* YCu$_2$ScTe$_4$ [P2/m]: r2SCAN e-ph coupling parameter for 0.1 excess electrons per atom using the r²SCAN functional 0.32, Allen-Dynes logarithmic average frequency ω$_{ln}$ for n-type doping of 0.1 carriers per atom, calculated with r2SCAN 8.7 meV, r2SCAN-based critical temperature for superconductivity in anisotropic theory under n-type doping of 0.1 electrons per atom 0.1 K, r2SCAN superconducting transition temperature at a doping of 0.1 electrons per atom 0.0 K